Task: estimate the DFT (r2SCAN) result for Pt2CoGe4(110) in C2/m, No. 12 (slab thickness = 9.5 Å).
Answer: vacuum work function 4.67 eV

Q: What does PBEsol+DMFT give for a neutral Si vacancy defect in Fe3Ca3Si2SbO14 in P321, No. 150 (46-atom simulation cell) (remark: not the ground state)?
A: The max. long-lived d moment (PM state) is 4.687 Bohr magnetons and the largest instantaneous d-shell moment m_inst is 4.716 Bohr magnetons.

Task: estimate the PET-MAD-S 1.6 (machine-learned potential) result for ZnTi2Zr3(110) in P4/mmm, No. 123 (slab thickness = 8.6 Å).
Answer: surface energy γ 1.74 J m-2

Task: estimate the PET-OMat-S+D3(BJ) (machine-learned potential) result for a neutral Ni vacancy defect in GaNiTa in F-43m, No. 216 (24-atom simulation cell, with respect to the elemental phases).
Answer: ΔE_f 2.67 eV

Q: What does LDA+SOC give for a neutral S interstitial in Pb3SnSSe3 in Pmm2 (32-atom cell, from the pure elements) (remark: doubtful: it includes the strain energy of another functional's geometry)?
A: The ΔE_f is 0.53 eV.

Task: estimate the rMS-RPBEl result for SnTa(001) in P2_13, No. 198 (slab thickness = 10.8 Å).
Answer: near-Fermi-level density of states (DOS, window half-width ≈ 0.2 eV) 0.484 states/eV per atom

Task: estimate the vdW-DF result for PdRh5(110) in P4/mmm, No. 123 (slab thickness = 7.6 Å) (remark: doubtful: it includes the strain energy of another functional's geometry).
Answer: surface energy γ 2.07 J m-2

Q: What does DFT (PBEsol) give for Al6CuCoPt4 in I4/mmm, No. 139?
A: The volume per atom is 13.6 Å^3/atom.

Task: estimate the DFT (r2SCAN) result for ZnRh3La2P4 in P-4m2, No. 115.
Answer: lattice constant a 4.222 Å and length of lattice vector c 9.682 Å

Q: What does DFT (PBEsol) give for La replacing Eu in Ag5Eu in P6/mmm, No. 191 (1/6 substitution)?
A: The substitutional energy is 0.14 eV.

Task: estimate the DFT (PBEsol) result for In replacing Y (site 1 of 2) in cubic Y2O3 in Ia-3, No. 206 (1/16 substitution).
Answer: substitutional energy 5.30 eV

Q: What does hybrid DFT (HSE06) give for In3Cu2Au3Pd(10-10) in P-62m, No. 189 (slab thickness = 13.2 Å) (remark: doubtful)?
A: The near-Fermi-level density of states (DOS, window half-width ≈ 0.2 eV) is 0.316 states/eV per atom.

Task: estimate the DFT (r2SCAN) result for a film, in (100) orientation, of Zn4AgNi (t_film ≈ 13 Å, surface ∥ parent {001}_tet, Cd replacing the outermost Zn).
Answer: vacuum work function 3.85 eV

Task: estimate the hybrid DFT (HSE06) result for LiNbO3-type ReLiO3(11-20) (slab thickness = 10.1 Å).
Answer: near-Fermi-level density of states (DOS, window half-width ≈ 0.2 eV) 0.271 states/eV per atom

Q: What does MS0 give for HgDy in Pm-3m, No. 221?
A: The net spin moment is 2.34 μB/atom.

Q: What does MACE-MPA-0 (machine-learned potential) give for Pd8Mo in I4/mmm, No. 139?
A: The E_form is -0.09 eV per atom.

Q: What does vdW-DF-C09 give for a neutral H vacancy defect in SrH2S2 in P-3m1, No. 164 (45-atom simulation cell) (remark: doubtful: differences from other cells or methods may come from unequal k-meshes, smearings or other settings)?
A: The maximum atom-resolved spin moment is 0.710 Bohr magnetons.

Q: What does MS1 give for W replacing Ge in chalcopyrite CdGeAs2 (1/8 substitution) (remark: doubtful: the moment doesn't fit the electron count, so bands are partly filled on this k-mesh)?
A: The total spin magnetic moment of the cell is 1.521 Bohr magnetons and the maximum atom-resolved spin moment is 0.889 Bohr magnetons.

Q: What does DFT (PBEsol) give for W5As4(110) in I4/m, No. 87 (slab thickness = 20.3 Å)?
A: The vacuum work function is 4.18 eV.

Task: estimate the DFT-LDA result for Sb replacing S in TiCu2AgS4 in I-42m, No. 121 (1/16 substitution).
Answer: near-Fermi-level density of states (DOS, window half-width ≈ 0.4 eV) 0.551 states/eV per atom

Q: What does DFT (r2SCAN) give for Ga replacing Pt in In2Pt3 in P6_3/mmc, No. 194 (1/24 substitution)?
A: The lattice constant a is 5.606 Å, the length of lattice vector c is 13.98 Å, the average distance from the dopant site to its 11 nearest neighbors is 2.891 Å and the relative change in volume per atom is 0.599 %.

Task: estimate the r²SCANh result for Bi replacing Zn in ZnAg2I4 in Pmn2_1, No. 31 (1/4 substitution).
Answer: computed largest gap near E_F 1.571 eV, computed energy separation between the highest filled and lowest empty states 1.571 eV, total spin magnetic moment of the cell 1 Bohr magnetons and maximum atom-resolved spin moment 0.399 Bohr magnetons

Task: estimate the OFR2 result for La replacing Sr in Ti4SrO8 in R-3m, No. 166 (1/4 substitution) (remark: doubtful: it includes the strain energy of another functional's geometry).
Answer: substitutional energy -0.50 eV

Q: What does TM give for a neutral Au vacancy (6-fold site) in YAu5 in F-43m (24-atom cell, Y-rich) (remark: doubtful: it includes the strain energy of another functional's geometry)?
A: The ΔE_f is 0.27 eV.